Within RPBE, the Dy5S5Si(010) surface [No. 12] (remark: on (010), N next to Dy, H to Dy and Si) is found to have a barrier to splitting gaseous NH3 in RPBE of 0.33 eV, a barrier to splitting adsorbed NH3 in RPBE of 1.06 eV, a transition-state energy for splitting NH3 in RPBE of 0.326 eV and an energy of NH3's fragments side by side in RPBE of -0.21 eV.
Within RPBE, the CrB-type SiY(010) surface [No. 63] (remark: on (010), N next to Y, H to Si and Y) is found to have a barrier to splitting gaseous NH3 in RPBE of 0.41 eV, a barrier to splitting adsorbed NH3 in RPBE of 1.05 eV, a transition-state energy for splitting NH3 in RPBE of 0.405 eV and an energy of NH3's fragments side by side in RPBE of -0.76 eV.
Within RPBE, the Hg2Th(10-12) surface [No. 194] (remark: on (10−12), N next to Th, H to Hg and Th) is found to have a barrier to splitting gaseous NH3 in RPBE of 0.15 eV, a barrier to splitting adsorbed NH3 in RPBE of 0.90 eV, a transition-state energy for splitting NH3 in RPBE of 0.147 eV and an energy of NH3's fragments side by side in RPBE of -0.74 eV.
the MoSb2Se(001) surface [No. 14] was studied in RPBE (remark: on the Sb side of (001), next to Sb), where its barrier to splitting gaseous NH3 in RPBE equals 1.08 eV, its transition-state energy for splitting NH3 in RPBE equals 1.079 eV and its energy of NH3's fragments side by side in RPBE equals 0.42 eV.
the C4Nb4Ti(31-2) surface [No. 12] was studied in RPBE (remark: on (31−2), next to Nb), where its barrier to splitting gaseous NH3 in RPBE equals 0.45 eV, its barrier to splitting adsorbed NH3 in RPBE equals 1.04 eV, its transition-state energy for splitting NH3 in RPBE equals 0.451 eV and its energy of NH3's fragments side by side in RPBE equals -1.05 eV.
Within RPBE, the As4In2MgSn(102) surface [No. 121] (remark: on (102), N next to In, H to As) is found to have a barrier to splitting gaseous NH3 in RPBE of 0.59 eV, a barrier to splitting adsorbed NH3 in RPBE of 1.44 eV, a transition-state energy for splitting NH3 in RPBE of 0.589 eV and an energy of NH3's fragments side by side in RPBE of 0.40 eV.
Within RPBE, the GePrZn(10-14) surface [No. 194] (remark: on (10−14), N next to Pr, H to Ge and Pr) is found to have a barrier to splitting gaseous NH3 in RPBE of 0.36 eV, a barrier to splitting adsorbed NH3 in RPBE of 1.04 eV, a transition-state energy for splitting NH3 in RPBE of 0.362 eV and an energy of NH3's fragments side by side in RPBE of -0.74 eV.